Q: What does BEEF-vdW (VASP) give for the +1.5%-strained Cu/Ni/Co(0001) surface (one Cu layer) with adsorbed oxygen?
A: The ΔE$_{ads}$(O, θ = 1/4 ML) is -1.33 eV and the work function shift at 1/4 ML coverage is 1.19 eV.